Simulation summary

the reaction Ru(tmm)* → Ru* + tmm* on Ru(10-15), tmm: trimethylenemethane / rev-vdW-DF2 (remark: this method missed its lab check; the saddle is mainly another motion than the bond's breaking) / energy barrier for the surface reaction from the adsorbed initial state 0.39 eV